First-principles data

crystal	space group	theory	electron effective mass m* [mₑ]
MgCd3SSe3	R3m	rev-vdW-DF2	0.10